Simulation summary

r2SCAN run on Se (elemental selenium) [Cmcm, #63], (100) surface plane, slab thickness = 12.4 Å (remark: doubtful) finished: near-Fermi-level density of states (DOS, window half-width ≈ 0.2 eV) = 0.238 states/eV per atom
HSE06 run on Zr2NiZn3, (10-10) film, about 9 Å thick (on the ordered crystal's own axes) finished: calculated energy gap = 0.00 eV
r2SCAN run on Ca-Pd-Cu-Zn compound CaPdCuZn [R3m, #160], (112̄0) surface plane, slab thickness = 4.3 Å finished: surface energy per unit area = 1.08 J/m^2
PBEsol+DMFT run on strontium zirconium ruthenium oxide Sr₃Zr₂RuO₉ [P4/mmm, #123], neutral Oᵢ center, 30-atom simulation cell finished: maximum PM-phase persistent d-shell moment = 1.647 μ_B, largest equal-time local magnetic moment of any d shell = 2.052 μ_B
PET-OMAD-S (machine-learned potential) run on Be-Hf compound Be₂Hf [P6/mmm, #191], (112̄0) surface plane, slab thickness = 11.3 Å finished: surface energy per unit area = 2.42 J/m^2
optB88-vdW run on Fe9Co2Pt [P4/mmm], neutral Fe vacancy (next to 4 Co and 10 Fe), 24-atom cell finished: near-Fermi-level density of states (DOS, window half-width ≈ 0.4 eV) = 0.810 states/eV per atom, spin polarization near the Fermi level = -40.31 %, M_tot per cell = 52.76 μ_B, largest local magnetic moment (spin contribution) = 2.720 μ_B
r2SCAN+rVV10 run on lanthanum cobalt telluride La₄CoTe₂ [I4/mmm, #139], (100) surface plane, slab thickness = 9.7 Å finished: WF = 2.71 eV
r2SCAN run on strontium calcium gallium phosphide Sr₃Ca₃Ga₄P₈ [C2, #5] finished: E_f = -1.04 eV per atom
PET-OMAD-S+D3(BJ) (machine-learned potential) run on Rb2ZrCl4Br2 [C2/m], (010) surface, 10.9 Å film (remark: doubtful) finished: surface energy per unit area = 0.24 J/m^2
OFR2 run on hafnium titanium vanadium nitride HfTi₂V₂N₅ [I4/mmm, #139] finished: near-Fermi-level density of states (DOS, window half-width ≈ 0.2 eV) = 0.560 states/eV per atom
PBEsol run on Y-Mn-Ni compound YMnNi₄ [F4̄3m, #216] finished: near-Fermi-level density of states (DOS, window half-width ≈ 0.4 eV) = 0.844 states/eV per atom, spin polarization near the Fermi level = -33.69 %, largest local magnetic moment (spin contribution) = 3.840 μ_B
HSE12s run on calcium titanium tin oxide Ca₂Ti₂SnO₈ [C2/m, #12] finished: calculated direct band gap = 5.194 eV
PBEsol run on Rb₂MgHF₃ [Immm, #71], (100) surface plane, slab thickness = 8.1 Å finished: electron affinity (EA) = 0.69 eV
PBEsol run on Au-Al compound Au₅Al₂ [P1̄, #2] finished: near-Fermi-level density of states (DOS, window half-width ≈ 0.4 eV) = 0.284 states/eV per atom
PBEsol+SOC run on Ta-Co-Al compound Ta₂CoAl₃ [P6₃/mmc, #194], (101̄0) surface plane, slab thickness = 4.4 Å finished: surface energy per unit area = 2.31 J/m^2
HSE06 run on gallium aluminum phosphide Ga₅Al₂P₇ [Cm, #8], neutral Ga_{P} center (site 4 of 7), 42-atom simulation cell (remark: doubtful: the moment doesn't fit the electron count, so bands are partly filled on this k-mesh) finished: calculated largest gap near E_F = 0.892 eV, calculated HOMO-LUMO gap = 0.000 eV, M_tot per cell = 1.5 μ_B, largest local magnetic moment (spin contribution) = 0.220 μ_B